Calculated properties

formula  space group  method  result  experimental value
K2CoF4 (potassium tetrafluorocobaltate(II))  C2/m, No. 12  HSE06  ε_∞ 2.07; refractive index n 1.44; birefringence Δn 0.010; R (below E_g) 0.033; electronic dipole polarizability 6.78 Å³ per formula unit  -
Mn(BF4)F  C2/c, No. 15  HSE06  ε_∞ 1.90; refractive index n 1.38; birefringence Δn 0.035; R (below E_g) 0.025; electronic dipole polarizability 5.05 Å³ per formula unit  -
rock-salt TlBr  Fm-3m  r²SCAN and r²SCAN+rVV10  ε_∞ 4.72; ionic permittivity 10.6; refractive index n 2.17; birefringence Δn 0.000; R (below E_g) 0.137; electronic dipole polarizability 9.51 Å³ per formula unit  TlBr (Pm-3m): electronic permittivity = 5.4 (from n squared), refractive index = 2.338 (at 9980 nm, 318 K)
SrLaPSe  R3m, No. 160  r²SCAN and r²SCAN+rVV10  ε_∞ 7.36; ionic permittivity 10.3; refractive index n 2.71; birefringence Δn 0.174; R (below E_g) 0.213; electronic dipole polarizability 19.0 Å³ per formula unit  -
Bi6HfO8(PO4)2  C2  r²SCAN  ε_∞ 4.63; ionic permittivity 30.1; refractive index n 2.15; birefringence Δn 0.127; R (below E_g) 0.133; electronic dipole polarizability 46.6 Å³ per formula unit  -
RbCd(CO3)F  P-6c2  r²SCAN  ε_∞ 2.56; ionic permittivity 3.78; refractive index n 1.60; birefringence Δn 0.123; R (below E_g) 0.053; electronic dipole polarizability 8.73 Å³ per formula unit  -
Si3As4  P-43m  HSE06  ε_∞ 12.7; refractive index n 3.57; birefringence Δn 0.000; R (below E_g) 0.316; electronic dipole polarizability 28.8 Å³ per formula unit  -
Ge(SeO3)2  P2_1/c, No. 14  r²SCAN  ε_∞ 3.33; ionic permittivity 4.07; refractive index n 1.82; birefringence Δn 0.124; R (below E_g) 0.085; electronic dipole polarizability 13.3 Å³ per formula unit  -
α-EuB3O6  -  PBEsol+U  ε_∞ 3.44; ionic permittivity 6.40; refractive index n 1.85; birefringence Δn 0.091; R (below E_g) 0.090; electronic dipole polarizability 10.5 Å³ per formula unit  -
tetragonal potassium azide  -  r²SCAN  ε_∞ 2.48; ionic permittivity 2.75; refractive index n 1.57; birefringence Δn 0.222; R (below E_g) 0.050; electronic dipole polarizability 5.15 Å³ per formula unit  electronic permittivity = 2.3, size of the birefringence = 0.14 (at 589 nm, approximate value)
GaBr2  Pnna  r²SCAN and r²SCAN+rVV10  ε_∞ 4.01; ionic permittivity 13.4; refractive index n 2.00; birefringence Δn 0.093; R (below E_g) 0.111; electronic dipole polarizability 11.0 Å³ per formula unit  -
TaO(AsO4)  Pnma, No. 62  HSE06  ε_∞ 3.28; refractive index n 1.81; birefringence Δn 0.077; R (below E_g) 0.083; electronic dipole polarizability 11.4 Å³ per formula unit  -